h-boron nitride, C-for-N substitution, -1 charge state, lattice parameters fixed at experimental values
functional: DFT (r2SCAN)
remark: such values missed their lab check, which had only other elements
mean initial-state B 1s binding energy shift of 3 atoms at 1.5 Å from the defect centre, relative to the pristine crystal: -2.58 eV
mean initial-state B 1s binding energy shift of 3 atoms at 2.9 Å from the defect centre, relative to the pristine crystal: -1.05 eV
mean initial-state B 1s binding energy shift of 2 atoms at 3.3 Å from the defect centre, relative to the pristine crystal: -0.58 eV

reaction Ru(cymene)(chd)(g) + (CH3)3CNH2(g) → Ru(s) + C6H6(g) + 13/2 C2H4(g) + HCN(g), chd: 1,3-cyclohexadiene, cymene: p-cymene
functional: optB88-vdW//rev-vdW-DF2
remark: this method missed its lab check, putting depositions too far uphill
ΔE_rxn (electronic): 5.99 eV
ΔG at 200 °C with each gas at 1 bar: 0.21 eV
ΔG at 300 °C with each gas at 1 bar: -0.87 eV
ΔG at 400 °C with each gas at 1 bar: -1.93 eV

monoclinic hafnium dioxide (space group P21/c), Co interstitial, M_tot = 1 μ_B at q = +2, M_tot = 2 μ_B at q = +1
functional: hybrid DFT (HSE06)
remark: a lower electronic state was found; such values missed their lab check
reorganisation energy λ for q = +2, starting at the q = +1 equilibrium geometry: 1.33 eV
Huang-Rhys parameter for charge state +2, from the relaxed geometry of charge state +1: 26
ħω_eff, charge state q = +2, along the +2/+1 configuration coordinate: 47 meV
reorganisation energy λ for q = +1, starting at the q = +2 equilibrium geometry: 1.32 eV
Huang-Rhys parameter for charge state +1, from the relaxed geometry of charge state +2: 28
ħω_eff, charge state q = +1, along the +2/+1 configuration coordinate: 42 meV

water-induced Ga–As bond scission in aqueous Ga(OH)2(H2O)-AsH2 (a molecular model of GaAs), no further explicit waters, etchant at 1 mol/L, hydrolysis
functional: r2SCAN-D4/SMD//B3LYP-D4
remark: this method missed its lab check; includes the metal's uptake of water; the metal may hold too few waters
ΔG_RC relative to isolated reactants (T = 25 °C): 0.8 kJ mol⁻¹
Gibbs energy of the first transition state relative to the separated reactants (2 H transfers, 25 °C): 76.3 kJ/mol
Gibbs energy of the reaction intermediate referenced to the infinitely separated reactants (bond still intact, nothing newly coordinated to the metal except water, 25 °C): 22.4 kJ mol⁻¹
Gibbs free energy of the product complex relative to the separated reactants at 25 °C: 16.8 kJ mol⁻¹

4H-carborundum, vacancy–vacancy complex (V(Si)–V(Si)), on two quasi-cubic Si lattice sites, total spin moment 2 μB in the 0 charge state and 3 μB in the -1 charge state
functional: DFT (r2SCAN)
remark: the same atoms are lower as another defect; the spin is unsure; may be a broken-symmetry spin state; such values missed their lab check
luminescence band width at 0 K for capture of an electron by the defect with charge 0: 0.33 eV
emission FWHM at 0 K for hole capture in charge state -1: 0.38 eV

CoSi2 (cobalt disilicide) (space group Fm-3m), unsupported 0.51-nm-thick nanosheet with (111) faces, made, 5-layer slab, Si-terminated on both sides, outermost Si–Si interlayer spacing 1.53 Å before relaxation, transport along [10-1] at 300 K, projected onto atomic spheres
functional: DFT (r2SCAN)
fraction of the ballistic conductance carried by layer 1 from the top (Si): 12.9 %
fraction of the ballistic conductance carried by layer 2 from the top (Si): 8.2 %
fraction of the ballistic conductance carried by layer 3 from the top (Co): 57.6 %

amorphous InGaZnO4, In atom (neighbours O at 2.05, 2.14, 2.15 and 2.44 Å; H at 1.81 Å; nearest metal Zn at 3.11 Å; 1.81 Å from the defect) at an O vacancy holding one H (charge 0; as H on metal; the missing O was bonded to 2 In and 1 Zn; nearest metals In at 1.9 Å, In at 2.2 Å, Zn at 2.4 Å, Ga at 3.4 Å and Ga at 3.6 Å)
functional: HSE06 on r2SCAN geometries
remark: not checked against measurements; a learned potential made the glass; it may ionize in a larger cell; this method's Ga and In couplings were 30 to 70% too small in two measured radicals; the isotropic part lacks core polarization; this form is never the stable one in HSE06
¹¹⁵In isotropic hyperfine coupling constant: 1437 MHz
¹¹⁵In HFCC (smallest-magnitude principal component): 1399 MHz
¹¹⁵In HFCC (intermediate-magnitude principal component): 1400 MHz
strongest principal hyperfine coupling to the indium-115 nucleus: 1514 MHz

beta-Ga2O3 (space group C2/m), Li on Ga's site, on the 4i site with 4 O neighbours at a mean 1.85 Å
functional: r2SCAN with HSE06 band edges
remark: a further charge may be stable
q_max (stable charge states): 0.00 e